Calculated properties

| crystal | space group | functional | bulk modulus K [GPa] |
|---|---|---|---|
| Mn3FeBC3 | Pm | r²SCAN | 181 |
| Cd2Zn3S2Se3 | R3m | Stillinger-Weber (force field) | 67 |
| PbSbO2I | Cmcm | PBE0 | 45 |
| Ir5Rh4 | Immm | MACE-MPA-0 (machine-learned potential) | 373 |
| Tl8S2TeSe | P-1 | PET-MAD-S 1.6 (machine-learned potential) | 17 |
| Sr2In3GaO8 | R-3m | MACE-MPA-0 (machine-learned potential) | 112 |
| cesium lead iodide dibromide | Cmc21 | PET-OMAD-S (machine-learned potential) | 15 |
| Cu4MnNiGe2S8 | Amm2 | MACE-MPA-0 (machine-learned potential) | 73 |